First-principles data

B_Mg in MgO (Fm-3m) was studied in DD-RSH-CAM, where its distance from the B atom to its nearest neighbour, O (charge +1) equals 1.39 Å, its displacement of the B atom from the lattice site (charge +1) equals 0.95 Å, its distance from the B atom to its nearest neighbour, O (charge 0) equals 1.52 Å, its displacement of the B atom from the lattice site (charge 0) equals 0.72 Å, its distance from the B atom to its nearest neighbour, O (charge -1) equals 1.32 Å and its displacement of the B atom from the lattice site (charge -1) equals 0.68 Å. the gas-phase electron-impact dissociative ionization IrHF + e⁻ → H⁺ + IrF + 2e⁻ was studied in PBE0-D3(BJ)//ωB97X-D3(BJ) (remark: not checked against measurements; includes a large, rough spin-orbit shift; a ground state's spin is unsure), where its thermochemical threshold energy at 0 K equals 16.50 eV. The reaction HBr(g) → Br(surface) + 1/2 H2(g) on initially bare Ge(100), with buckled dimers (p(2×2)), after adsorbing 9.4 Br per nm² (1.28 nm² cell) was studied in RPBE//r²SCAN+rVV10 (remark: r2SCAN+rVV10 missed its lab check on metals; a rebuilt layer, which a real surface needn't reach), where its mean reaction energy (from zero up to this coverage) equals -0.58 eV. An O atom (neighbours Ga at 1.85 Å (which has 5 O), In at 2.09 Å (5 O), In at 2.18 Å (6 O); 3.73 Å from the defect) at an O vacancy (charge +1; the missing O was bonded to 3 In; nearest metals In at 2.0 Å, In at 2.1 Å, In at 2.5 Å, Ga at 3.4 Å and In at 3.4 Å) in amorphous In-Ga oxide (In:Ga = 1:1) was studied in r²SCAN (remark: not checked against measurements; a learned potential made the glass; this form is never the stable one in HSE06), where its isotropic ¹⁷O hyperfine coupling equals -33.5 MHz, its principal ¹⁷O hyperfine value (smallest in size) equals -24.9 MHz, its principal ¹⁷O hyperfine value (middle in size) equals -25.1 MHz and its principal ¹⁷O hyperfine value (largest in size) equals -50.5 MHz. W_6 cluster on the clean GaN(10-10) surface (lowest-energy structure found, unreacted with the surface) was studied in HSE06+D3(BJ)//r²SCAN+rVV10 (remark: the same calculation in r2SCAN+rVV10 missed its lab check; a larger cell may hold a lower, longer shape; the flat form isn't level), where its binding energy per atom against isolated adatoms (positive if bound) equals 1.70 eV and its binding energy per atom against free atoms (positive if bound) equals 5.78 eV. Within harmonic transition-state theory on RPBE//rev-vdW-DF2, the dissociation of adsorbed SiH4 into adsorbed SiH3 and H on Ni/Si-terminated NiSi(111) at a preadsorbed Si coverage of 2.6 nm⁻² (1.16 nm² surface supercell) (remark: the reactant is unbound in this method, so this means little) is found to have a log10 of the forward rate constant in s⁻¹ (200 °C) of 5.7, a log10 of the forward rate constant in s⁻¹ (300 °C) of 6.6 and a log10 of the forward rate constant in s⁻¹ (400 °C) of 7.2. Within HSE06 (partly with r²SCAN force constants) + T-matrix and Boltzmann transport, In on C's site in 4H-SiC (P63mc) (4H polytype, hexagonal (h) C site, charge +2, 3 unpaired electrons, no free-carrier scattering, averaged over directions) (remark: the same calculation in r2SCAN missed its lab check on dopants that give free carriers; the defect's scattering is probably a little low; leaves out scattering by the defect's spin or reorientation; from a small supercell, whose images affect the defect strongly) is found to have a lattice thermal conductivity at 300 K (1e17 defects/cm³) of 469 W/(m K), a lattice thermal conductivity at 300 K (1e18 defects/cm³) of 450 W/(m K), a lattice thermal conductivity at 300 K (1e19 defects/cm³) of 347 W/(m K) and a lattice thermal conductivity at 300 K (1e20 defects/cm³) of 147 W/(m K). Within LAK on r²SCAN geometries, an O atom (bonded to 2 In and 2 Zn; 3.20 Å from the defect) at an O vacancy holding one H (charge +1; as H on metal; the missing O was bonded to 4 In; nearest metals In at 2.1 Å, In at 2.1 Å, In at 2.4 Å, In at 2.5 Å and In at 3.6 Å) in amorphous In-Zn oxide (In:Zn = 1:1) (remark: such values missed their lab check; a learned potential made the glass) is found to have a quadrupole coupling C_Q of ¹⁷O of -1.69 MHz.